compound; symmetry; theory; result
PbNaCsO₃; Cmcm, No. 63; HSE; theoretical band gap 2.4 eV
NiAg₄F₆; P4/mnc, No. 128; r²SCAN+U; "electron density of states mass 0.39 m_e; effective density of conduction states at 300 K 6.1e+18 per cm³; distance to the next conduction band of its spin 2.55 eV; distance to the conduction bottom of the other spin 0.02 eV; hole mass 5.8 m_e; hole density of states mass 6.9 m_e"
Mg₁₉Sr₅Si₁₂; P6̄2m, No. 189; r²SCAN; "mean Bader charge (Sr) 1.37 e; mean Bader charge (Mg) 1.52 e; mean Bader charge (Si) -2.98 e"
GaRu₂Sc; Fm3̄m, No. 225; r²SCAN; "states at the Fermi level per eV per atom of its element (Sc 3d) 0.38; states at the Fermi level per eV per atom of its element (Ru 4d) 1.59; states at the Fermi level per eV per atom of its element (Ga 4s) 0.26; states at the Fermi level per eV per atom of its element (Ga 4p) 0.31"
Sn₄CuNi; P4/mmm, No. 123; r²SCAN; "reflectance (450 nm) 64 %; reflectance (550 nm) 70 %; reflectance (633 nm) 73 %; reflectance (650 nm) 73 %"
Sc₂LaO₄; Cmcm, No. 63; r²SCAN; "states at the Fermi level per eV per atom of its element (La 5d) 0.31; states at the Fermi level per eV per atom of its element (La 4f) 0.15; states at the Fermi level per eV per atom of its element (Sc 3d) 0.39; states at the Fermi level per eV per atom of its element (O 2p) 0.026"
Rh₃Fe₃V₂; Pmmm, No. 47; r²SCAN; "resistivity times mean free path along worst axis 13.5 ×10⁻¹⁶ Ω m²; spin polarisation of current -31 %"
Fe₂TaB₄; Immm, No. 71; r²SCAN; "elastic constant (C44) 197 GPa; elastic constant (C55) 202 GPa; elastic constant (C66) 232 GPa"
VSr₃Br₈; C222, No. 21; r²SCAN+U+rVV10; site moments (V) 2.60 μB
C10H16Cl3N5Os; C2/c; r²SCAN+rVV10; "electron mass (at 21° from [10−1]) 18 m_e; electron mass (at 21° from [101]) 31 m_e"
CsCl-type ZnY; -; r²SCAN; "permittivity at 633 nm (ε1) 3.6; permittivity at 633 nm (ε2) 18"
C₁₂H₆N₂S₃; P1̄, No. 2; r²SCAN+rVV10; "hole mass (at 2° from [01−1]) 2.1 m_e; hole mass (along a) 3.6 m_e; hole mass (at 17° from [111]) 15 m_e"
Zn₁₅Rh₂Ca₂; R3̄m, No. 166; r²SCAN; "colour CIELAB (L*) 85; colour CIELAB (a*) 2; colour CIELAB (b*) 2; colour CIELAB (C*) 3"
Bi₂SrSe₄; R3̄m, No. 166; GW (G0W0 from r²SCAN); theoretical band gap 1.4 eV
ZrRu2IrB; P4/mmm; r²SCAN; states at the Fermi level 0.27 per eV per atom
KFe(NO3)(PO4); P-1; r²SCAN+U; "field gradient Vzz (P) -0.45 ×10²¹ V/m²; field gradient's asymmetry (P) 0.17; field gradient Vzz (N) 0.46 ×10²¹ V/m²; field gradient's asymmetry (N) 0.52; quadrupole coupling size (N) 0.226 MHz; highest NQR line (N) 0.199 MHz"